Crystal, System, Theory, Remark, Result
silicon-I, "Mn_i center, charge +1, spin 2, about C3v symmetry, nucleus: Mn with 10 Si at 2.40 to 2.78 Å, part of the defect and with the most spin", r2SCAN on HSE06 geometries, -, spin-up minus spin-down electron count in the atom's Voronoi cell 3.508 electrons
"slab model of the orthorhombic Pca21 Hf0.5Zr0.5O2 (001) surface (free-standing, 4 cation layers)", "H2O coverage of 2 per 26 Å² on each side, polar axis along [001], Hf and Zr on alternating planes, faces identified by the as-cut polarization", r2SCAN+rVV10, "not checked against measurements; the film left that phase as it relaxed, and what it became depends on the search", ⟨d_M–O⟩ for μ_3-O at the negative polar surface 2.09 Å; Bader charge averaged over O atoms bound to 3 cations on the face with negative polarization charge -1.30 e; ⟨d(M–OH)⟩ for μ_2-OH on the P− face 2.19 Å; average Bader charge of OH coordinated to 2 cations on the negatively polarized surface -0.70 e
the gas-phase reaction SbH2(vinyl) → SbH3 + C2H2, -, PBE0-D3(BJ), -, imaginary frequency of the transition state (absolute value) 846 1/cm; transition-state C-H bond length (bond being broken) 1.312 Å; transition-state Sb-C bond length (bond being broken) 2.960 Å; forming Sb-H bond length in the transition state 1.982 Å
dissociation of an isolated AlHBr2 molecule into AlBr2 and H⁻ upon capture of a free electron, -, B2GP-PLYP-D3(BJ)//ωB97X-D3(BJ), not checked against measurements, reaction threshold energy from thermochemistry at 0 K 2.88 eV